First-principles data

Q: What does HSE06 ΔSCF on r2SCAN geometries give for an O atom (neighbours Ga at 1.86 Å (which has 4 O), Ga at 1.93 Å (3 O), Zn at 2.06 Å (5 O), In at 2.51 Å (5 O); 2.58 Å from the defect) at an O vacancy holding one H (charge +1; as H on metal; the missing O was bonded to 2 In, 1 Ga and 1 Zn; nearest metals Ga at 1.8 Å, Zn at 2.2 Å, In at 2.6 Å, In at 2.8 Å and Ga at 3.3 Å) in amorphous InGaZnO4 (cooled at 270 K/ps) (remark: not checked against measurements; a learned potential made the glass; without the cell's charged background, about 0.2 eV higher per unit of positive charge)?
A: The XPS chemical shift ΔEb of the O 1s level relative to its mean in the defect-free film is 0.40 eV.

Q: What does r2SCAN ΔSCF on r2SCAN+rVV10 geometries give for an O atom (bonded to Mo, and to Ir of the surface) of intact adsorbed MoOCl4 on adsorbate-free Ir(111) (surface concentration Γ = 0.98 nm⁻²) (remark: not checked against measurements; partly dissociated, with a bond stretched by over 18%; at best metastable, as a reacted form is lower)?
A: The BE(O 1s) + Φ(adsorbate-free surface) − BE(O 1s, O bonded to Mo in MoOCl4 gas) is -3.44 eV, the initial-state O 1s chemical shift referenced to Mo-bonded O in the free MoOCl4 molecule, after adding the surface's pre-adsorption work function is -0.63 eV and the O 1s core-level shift minus its initial-state part, both relative to O bonded to Mo in gas-phase MoOCl4 and with the adsorbate-free surface work function added is -2.81 eV.

Task: estimate the PBEsol ΔSCF on r2SCAN geometries result for the oxygen interstitial next to the oxygen interstitial in germanium-I (at the measured lattice, charge 0, atom: O with 2 Ge at 1.79 to 1.82 Å, part of the defect) (remark: such values missed their lab check; one k-point can split like atoms by about 0.3 eV).
Answer: O 1s core-level binding energy shift relative to interstitial O in charge state 0 0.02 eV

Task: estimate the r2SCAN ΔSCF on r2SCAN+rVV10 geometries result for an O atom (bonded to C, and to 3 Co of the surface; accepting an H bond from O) of intact adsorbed acetylacetone (enol) on adsorbate-free Co(0001) (surface concentration Γ = 1.19 nm⁻²) (remark: not checked against measurements).
Answer: core-level O 1s binding-energy shift (relative to O bonded to C in gaseous Hacac, after adding the adsorbate-free surface's work function) -0.84 eV, initial-state part of the O 1s shift (relative to O bonded to C in gaseous Hacac, after adding the adsorbate-free surface's work function) 2.52 eV and final-state (screening) part of the O 1s shift (relative to O bonded to C in gaseous Hacac, after adding the adsorbate-free surface's work function) -3.36 eV

Q: What does PBEsol ΔSCF on r2SCAN+rVV10 geometries give for an O atom (bonded to C, and to Si of the surface; O-C 1.31 Å, O-surface Si 1.83 Å) of intact adsorbed Mo(CO)6 on pristine p(2×2)-reconstructed Si(100) with buckled dimers (surface concentration Γ = 0.85 nm⁻²) (remark: not checked against measurements; at best metastable, as a reacted form is lower; less sure, as electrons probably drifted into a level that the hole pulls down)?
A: The core-level O 1s binding-energy shift (relative to O bonded to C in gaseous hexacarbonylmolybdenum) is -2.52 eV.

Q: What does r2SCAN ΔSCF on HSE06 geometries give for an O atom (bonded to 3 Al at 1.79 to 1.92 Å; 3.9 Å into the amorphous Al2O3 from the interface) in a stack of Al2O3 on GaAs(001) with As termination (remark: atoms' shifts narrowly missed their lab check; one small model of the interface)?
A: The O 1s chemical shift from the average binding energy in the bulk-like region of the amorphous Al2O3 is -0.58 eV.

Task: estimate the r2SCAN ΔSCF on r2SCAN+rVV10 geometries result for an O atom (in CH3O3S; bonded to S, and to In of the surface; one of 3 alike) of the adsorbed product of the step OH* + MeSO3H → O3SMe* + H2O on bixbyite-phase In2O3(111) after hydroxylation, with 3.4 OH/nm² in bridging positions (surface concentration Γ = 0.56 nm⁻²) (remark: not checked against measurements; the product may have lower forms).
Answer: ΔBE(O 1s) relative to gas-phase MeSO3H (O bonded to S) -1.54 eV, initial-state part of the O 1s shift (relative to O bonded to S in gaseous MeSO3H) 0.08 eV and final-state (screening) part of the O 1s shift (relative to O bonded to S in gaseous MeSO3H) -1.62 eV

Task: estimate the HSE06 ΔSCF on r2SCAN geometries result for a germanium substitutional on aluminum next to the hydrogen interstitial in α-aluminium oxide (R-3c, rhombohedral) (charge -2, atom: O with 3 Al at 1.80 to 1.91 Å and 1 Ge at 2.04 Å, 2.0 Å from the defect) (remark: such values missed their lab check).
Answer: O 1s core-level shift relative to the perfect crystal -1.60 eV

Q: What does r2SCAN ΔSCF give for the lithium interstitial in alpha-quartz silicon dioxide (charge +1, atom: O with 2 Si at 1.65 Å and 1 Li at 1.98 Å, 2.0 Å from the defect) (remark: such values missed their lab check)?
A: The O 1s core-level shift relative to the perfect crystal is 1.48 eV, the O 1s initial-state CLS vs. defect-free bulk is 1.54 eV and the final-state relaxation contribution to the O 1s BE shift from the perfect-lattice value is -0.06 eV.

Q: What does r2SCAN ΔSCF on r2SCAN+rVV10 geometries give for an O atom (bonded to H and C, and to Hf of the surface; donating an H bond to O) of intact adsorbed iPrOH on HfO2(-111) (monoclinic, clean surface) (surface concentration Γ = 0.76 nm⁻²) (remark: not checked against measurements)?
A: The core-level O 1s binding-energy shift (relative to O bonded to H and C in gaseous iPrOH) is -0.80 eV, the initial-state part of the O 1s shift (relative to O bonded to H and C in gaseous iPrOH) is 1.31 eV and the final-state (screening) part of the O 1s shift (relative to O bonded to H and C in gaseous iPrOH) is -2.11 eV.

Q: What does r2SCAN ΔSCF on HSE06 geometries give for an O atom (bonded to 2 Si at 1.67 to 1.68 Å with an angle of 114°; 2.5 Å from the defect's centre; 2.0 Å into the amorphous Si3N4 from the interface) at a Si dangling bond (backed by three N) (charge -1; 2.5 Å into the amorphous Si3N4 from the interface) in a stack of SiO2-on-Si3N4 structure (model no. 2) (remark: atoms' shifts narrowly missed their lab check; one small model of the interface)?
A: The defect-induced shift in the O 1s binding energy of the same atom is -1.25 eV.

Task: estimate the RPBE ΔSCF on r2SCAN+rVV10 geometries result for an O atom (bonded to C and Si; one of 2 alike) of intact adsorbed Si(OEt)4 on Ru(0001), with a quarter layer of O in hcp hollows (2×2) (coverage 0.99 per nm²) (remark: not checked against measurements; the hole is probably overscreened in this small cell).
Answer: core-level O 1s binding-energy shift (relative to O bonded to C and Si in gaseous Si(OEt)4, after adding the adsorbate-free surface's work function) 0.15 eV

Q: What does PBEsol ΔSCF on HSE06 geometries give for an O atom (bonded to 2 Al at 1.70 to 1.73 Å with an angle of 133°; 1.5 Å from the defect's centre; 4.9 Å into the amorphous Al2O3 from the interface at the Ga face (0001) of Al0.25Ga0.75N) at an O vacancy (charge +1; spin moment 1 μB; 4.8 Å into the amorphous Al2O3 from the interface at the Ga face (0001) of Al0.25Ga0.75N) in a stack of Al0.25Ga0.75N(0001) with an overlayer of Al2O3 (remark: atoms' shifts narrowly missed their lab check; one small model of the interface; the glass has partly ordered; the mean of any spin-split line; atoms move off their sites)?
A: The defect-induced shift in the O 1s binding energy of the same atom is 0.66 eV.

Task: estimate the HSE06 ΔSCF on r2SCAN geometries result for an O atom (neighbours Ga at 1.81 Å (which has 4 O), Zn at 2.03 Å (4 O), In at 2.04 Å (6 O); 2.33 Å from the defect) at interstitial H (charge -1; as H on metal; nearest metals Zn at 1.6 Å, Zn at 2.0 Å, Ga at 2.5 Å, In at 3.2 Å and In at 3.2 Å) in a-InGaZnO (In:Ga:Zn = 4:2:3) (remark: not checked against measurements; a learned potential made the glass; usually not the lowest form at this charge; without the cell's charged background, about 0.2 eV higher per unit of positive charge).
Answer: XPS chemical shift ΔEb of the O 1s level relative to its mean in the defect-free film -0.31 eV

Q: What does r2SCAN ΔSCF give for an O atom (neighbours Ga at 1.89 Å (which has 5 O), Ga at 1.92 Å (5 O), In at 2.13 Å (5 O); 2.59 Å from the defect) at an O vacancy holding one H (charge +1; as H on metal; the missing O was bonded to 3 In and 1 Ga; nearest metals Ga at 2.1 Å, In at 2.2 Å, In at 2.3 Å, In at 2.6 Å and Zn at 3.6 Å) in a-InGaZnO (In:Ga:Zn = 3:2:1) (remark: not checked against measurements; a learned potential made the glass; without the cell's charged background, about 0.2 eV higher per unit of positive charge)?
A: The XPS chemical shift ΔEb of the O 1s level relative to its mean in the defect-free film is -0.19 eV.

Q: What does r2SCAN ΔSCF on HSE06 geometries give for an O atom (bonded to 4 Hf at 2.10 to 2.45 Å; 2.4 Å from the defect's centre; 2.5 Å into the monoclinic HfO2 from the interface) at an O vacancy (charge +1; spin moment 1 μB; 1.5 Å into the monoclinic HfO2 from the interface) in a stack of interface model of monoclinic HfO2(001) on a-SiO2 (remark: atoms' shifts narrowly missed their lab check; one small model of the interface; the mean of any spin-split line)?
A: The defect-induced shift in the O 1s binding energy of the same atom is 0.51 eV.